ScPtZn in P-62m was studied in DFT (LDA), where its ΔEf equals -0.92 eV atom⁻¹.
Within MACE-MPA-0 (machine-learned potential), Nb₃Co₄Ge₄ in Immm, no. 71 is found to have a ΔEf of -0.36 eV atom⁻¹.
Within rev-vdW-DF2, CaAg₂GeS₄ in I222, no. 23 (remark: doubtful: it includes the strain energy of another functional's geometry) is found to have a ΔEf of -0.79 eV atom⁻¹.
Zr2TaSe2S3Te in Cm was studied in r2SCAN+D3(BJ), where its ΔEf equals -1.39 eV atom⁻¹.
Within DFT-HSE06, Sc2Ga3AlN6 in Cmmm is found to have a ΔEf of -0.89 eV atom⁻¹.
Bi₂AsS₂ in C2/m, no. 12 was studied in DFT-HSE06, where its ΔEf equals -0.23 eV atom⁻¹.
Within MACE-MPA-0 (machine-learned potential), Mg3TaPd4 in P4/mmm is found to have a ΔEf of -0.61 eV atom⁻¹.
Within DFT-PBEsol, NiHfAs₂ in P4/nmm, no. 129 is found to have a ΔEf of -0.72 eV atom⁻¹.
Within DFT-PBEsol, RhNiCuGa in F4̄3m, no. 216 is found to have a ΔEf of -0.34 eV atom⁻¹.
Pd₁₀ZnCuBi₂ in I4/mmm, no. 139 was studied in PET-OMat-S (machine-learned potential), where its ΔEf equals -0.21 eV atom⁻¹.
Within BEEF-vdW, Y₃Sc₇ in C2/m, no. 12 (remark: doubtful: it includes the strain energy of another functional's geometry) is found to have a ΔEf of 0.07 eV atom⁻¹.
Within rev-vdW-DF2, Hf2TaSe6 in C2/m is found to have a ΔEf of -1.18 eV atom⁻¹.
LaAg₄ in Cmcm, no. 63 was studied in DFT-PBEsol, where its ΔEf equals -0.11 eV atom⁻¹.
HfCoSi in I4/mmm was studied in MACE-MPA-0 (machine-learned potential), where its ΔEf equals -0.77 eV atom⁻¹.
Ta₃Mo₄ in R3̄m, no. 166 was studied in r2SCAN+SOC (remark: doubtful: it includes the strain energy of another functional's geometry), where its ΔEf equals -0.20 eV atom⁻¹.
Ru₃Ir in P6̄m2, no. 187 was studied in PET-OMat-S (machine-learned potential), where its ΔEf equals -0.03 eV atom⁻¹.
VCo₂NiSi₅ in Imm2, no. 44 was studied in DFT-r2SCAN, where its ΔEf equals -0.42 eV atom⁻¹.
Within DFT-PBEsol, BiInO₃ in R3c, no. 161 is found to have a ΔEf of -1.43 eV atom⁻¹.
Within DFT-r2SCAN, Ca₂NbN₃ in C2/c, no. 15 is found to have a ΔEf of -1.43 eV atom⁻¹.
Mg₂Al₃GaTe₈ in C2, no. 5 was studied in MACE-MPA-0+D3(BJ) (machine-learned potential), where its ΔEf equals -0.49 eV atom⁻¹.
A two-dimensional (2D) nanosheet of AgGaP₂S₆ in C2, no. 5 (1 layer) was studied in DFT-r2SCAN (remark: doubtful: it includes the strain energy of another functional's geometry), where its ΔEf equals -0.40 eV atom⁻¹.
Within DFT-PBEsol, Cs₂AgPbCl₆ in Fm3̄m, no. 225 is found to have a ΔEf of -1.37 eV atom⁻¹.
Within DFT-HSE06, YSc₂Pd₄In in R3̄m, no. 166 (remark: doubtful: it includes the strain energy of another functional's geometry) is found to have a ΔEf of -1.00 eV atom⁻¹.
Within DFT-PBEsol, CO₂ in C2, no. 5 is found to have a ΔEf of -0.98 eV atom⁻¹.
Sr₂Si₂S₃O₃ in Fmmm, no. 69 was studied in DFT-PBEsol, where its ΔEf equals -1.70 eV atom⁻¹.
Within DFT-HSE06, Cs₂AgPbBr₅Cl in I4mm, no. 107 is found to have a ΔEf of -1.27 eV atom⁻¹.
Within rev-vdW-DF2, a two-dimensional (2D) nanosheet of Na₂HfI₆ in R3̄, no. 148 (1 layer) is found to have a ΔEf of -1.31 eV atom⁻¹.
Within DFT-r2SCAN, Ta3NbNi4Si4 in Pm is found to have a ΔEf of -0.72 eV atom⁻¹.
Within RPA@r2SCAN, AgPd₅Cd₂ in I4/mmm, no. 139 is found to have a ΔEf of -0.29 eV atom⁻¹.
Within DFT-PBEsol, MgHg2Zn2Se5 in I-4m2 is found to have a ΔEf of -0.57 eV atom⁻¹.
Ca₄PBr₅ in C2/m, no. 12 was studied in DFT-r2SCAN, where its ΔEf equals -2.22 eV atom⁻¹.
Within DFT-PBEsol, Y4Fe4InGa in C2/m is found to have a ΔEf of -0.23 eV atom⁻¹.